crystal	symmetry	functional	volume [Å³ per atom]
ordered Ge0.9Si0.1	R3m, #160	r2SCAN meta-GGA	22.6